| Crystal | Symmetry | System | Method | Remark | Result |
|---|---|---|---|---|---|
| AlAg₂Pd₃ | No. 12 | - | r²SCAN+rVV10 | - | density of electronic states g(E) within roughly 0.4 eV on either side of the Fermi level 0.251 states/eV per atom |
| Sc3PdGa2 | P4/mmm | - | hybrid DFT (HSE06) | - | density of electronic states g(E) within roughly 0.4 eV on either side of the Fermi level 0.364 states/eV per atom |
| Ir₄ZrCaSi₄ | No. 123 | Ru incorporated on the Ir sublattice (Ru_Ir), 1 out of 12 | DFT (r2SCAN) | - | density of electronic states g(E) within roughly 0.4 eV on either side of the Fermi level 0.304 states/eV per atom |
| TaTiCrC₃ | No. 8 | neutral missing Ta atom (v_Ta) (site 2 of 2), 24-site supercell | DFT-PBEsol | - | density of electronic states g(E) within roughly 0.4 eV on either side of the Fermi level 0.430 states/eV per atom; M_tot per cell 0.000 μB; highest spin moment of any atom 0.000 μB |
| PtTe₅ | No. 65 | - | DFT (r2SCAN) | doubtful | density of electronic states g(E) within roughly 0.4 eV on either side of the Fermi level 0.280 states/eV per atom |
| AlZr₃C₂ MAX phase | - | Si incorporated on the C sublattice (Si_C), 1 out of 16 | DFT (r2SCAN) | - | density of electronic states g(E) within roughly 0.4 eV on either side of the Fermi level 0.278 states/eV per atom |
| W2FeB2 | P4/mbm | Al substituting for B, 1 in 12 | DFT (LDA) | - | density of electronic states g(E) within roughly 0.4 eV on either side of the Fermi level 0.605 states/eV per atom; spin polarisation in the vicinity of the Fermi level -31.12 %; M_tot per cell 9.057 μB; highest spin moment of any atom 1.486 μB |
| IrWO₄ | No. 65 | - | DFT-PBEsol | - | density of electronic states g(E) within roughly 0.4 eV on either side of the Fermi level 0.305 states/eV per atom |
| Pd₄Co₇Fe | No. 156 | Zn incorporated on the Co sublattice (Zn_Co) (site 1 of 7), doped with 14.3% zinc | vdW-DF-cx | - | density of electronic states g(E) within roughly 0.4 eV on either side of the Fermi level 1.083 states/eV per atom; spin polarisation in the vicinity of the Fermi level -53.61 %; M_tot per cell 13.52 μB; highest spin moment of any atom 2.491 μB |
| Zr₃HfS₆ | No. 12 | Te incorporated on the S sublattice (Te_S) (site 2 of 2), 1 out of 18 | DFT (r2SCAN) | doubtful: the cells may differ in a second way, such as a distortion that only some of them made, so their differences needn't come from the stated change | density of electronic states g(E) within roughly 0.4 eV on either side of the Fermi level 0.339 states/eV per atom |
| TiHf5NbC7 | Cm | neutral Hf vacancy (site 5 of 5), 42-atom cell | DFT-PBEsol | - | density of electronic states g(E) within roughly 0.4 eV on either side of the Fermi level 0.337 states/eV per atom |
| Pt₃Ba | No. 166 | Sr incorporated on the Ba sublattice (Sr_Ba), 1 out of 8 | DFT (r2SCAN) | - | density of electronic states g(E) within roughly 0.4 eV on either side of the Fermi level 0.451 states/eV per atom |
| fluorite-type CoSi2 | Fm-3m | - | hybrid DFT (HSE06) | - | density of electronic states g(E) within roughly 0.4 eV on either side of the Fermi level 0.261 states/eV per atom |
| Ni₃PdSr₂As₄ | No. 115 | neutral missing Ni atom (v_Ni) (4-fold site), 30-site supercell | DFT-PBEsol | - | density of electronic states g(E) within roughly 0.4 eV on either side of the Fermi level 0.550 states/eV per atom |
| BiIn₃Te₄ | No. 59 | Zn incorporated on the In sublattice (Zn_In) (site 2 of 2), 1 out of 12 | DFT (r2SCAN) | - | density of electronic states g(E) within roughly 0.4 eV on either side of the Fermi level 0.412 states/eV per atom |
| Hf3S3Se2Te | P3m1 | - | r²SCAN+D3(BJ)-ATM | doubtful | density of electronic states g(E) within roughly 0.4 eV on either side of the Fermi level 0.154 states/eV per atom |
| Ir₃Ru | No. 123 | Pd incorporated on the Ir sublattice (Pd_Ir) (next to 8 Ir and 4 Ru), 1 out of 24 | HSEsol | - | density of electronic states g(E) within roughly 0.4 eV on either side of the Fermi level 0.735 states/eV per atom |
| Sn₃Cu₂Au | No. 164 | neutral interstitial Au (Auᵢ), 36-site supercell | DFT (r2SCAN) | - | density of electronic states g(E) within roughly 0.4 eV on either side of the Fermi level 0.296 states/eV per atom |
| TaZr₃Si₂ | No. 42 | - | HISS | - | density of electronic states g(E) within roughly 0.4 eV on either side of the Fermi level 0.330 states/eV per atom |
| Ni₂Ge | No. 194 | Mo incorporated on the Ge sublattice (Mo_Ge), doped with 8.33% molybdenum | DFT-PBEsol | - | density of electronic states g(E) within roughly 0.4 eV on either side of the Fermi level 0.616 states/eV per atom |
| LaY2Ga6 | P-31m | - | DFT (LDA) | - | density of electronic states g(E) within roughly 0.4 eV on either side of the Fermi level 0.470 states/eV per atom |
| Au4In10Bi | P-1 | neutral B interstitial, 30-atom cell | hybrid DFT (HSE06) | - | density of electronic states g(E) within roughly 0.4 eV on either side of the Fermi level 0.314 states/eV per atom |
| Ca2AuGa | Fm-3m | neutral Ga interstitial, 32-atom cell | DFT (r2SCAN) | - | density of electronic states g(E) within roughly 0.4 eV on either side of the Fermi level 0.523 states/eV per atom |
| filled skutterudite Fe₄BaSb₁₂ | - | Zn incorporated on the Fe sublattice (Zn_Fe), 1 out of 8 | DFT (r2SCAN) | doubtful | density of electronic states g(E) within roughly 0.4 eV on either side of the Fermi level 0.379 states/eV per atom; spin polarisation in the vicinity of the Fermi level -5.39 %; M_tot per cell 2.027 μB; highest spin moment of any atom 1.765 μB |
| PdPt₂LaSi₂ | No. 12 | Al incorporated on the Pt sublattice (Al_Pt), 1 out of 8 | MGGAC | - | density of electronic states g(E) within roughly 0.4 eV on either side of the Fermi level 0.448 states/eV per atom |
| Al₂CuZr | No. 12 | Ti incorporated on the Zr sublattice (Ti_Zr) (16-fold site), 1 out of 9 | DFT-PBEsol | - | density of electronic states g(E) within roughly 0.4 eV on either side of the Fermi level 0.337 states/eV per atom |
| Ru₃V₂ | No. 139 | Mn incorporated on the vanadium sublattice (Mn_V), 1 out of 10 | HISS | doubtful: the cell isn't fully relaxed | density of electronic states g(E) within roughly 0.4 eV on either side of the Fermi level 0.403 states/eV per atom; spin polarisation in the vicinity of the Fermi level 33.54 %; M_tot per cell 1.073 μB; highest spin moment of any atom 4.418 μB |
| Al₈Sc₃La | No. 156 | neutral missing Al atom (v_Al) (next to 6 Al, 2 La and 4 Sc), 36-site supercell | DFT (LDA) | - | density of electronic states g(E) within roughly 0.4 eV on either side of the Fermi level 0.657 states/eV per atom |
| RhPd7 | Fm-3m | Mn substituting for Rh, 1 in 4 | DFT-PBEsol | - | density of electronic states g(E) within roughly 0.4 eV on either side of the Fermi level 1.585 states/eV per atom; spin polarisation in the vicinity of the Fermi level -7.58 %; M_tot per cell 0.792 μB; highest spin moment of any atom 3.800 μB |
| TaPtSe2Te2 | P-3m1 | Bi substituting for Se, 1 in 8 | r²SCAN+rVV10 | - | density of electronic states g(E) within roughly 0.4 eV on either side of the Fermi level 0.393 states/eV per atom |
| In₃Ag₃Ni₄ | No. 164 | - | optB86b-vdW | - | density of electronic states g(E) within roughly 0.4 eV on either side of the Fermi level 0.578 states/eV per atom |
| AlWNb₂C₂ | No. 186 | neutral missing C atom (v_C) (next to 6 Nb), 48-site supercell | DFT (r2SCAN) | - | density of electronic states g(E) within roughly 0.4 eV on either side of the Fermi level 0.389 states/eV per atom |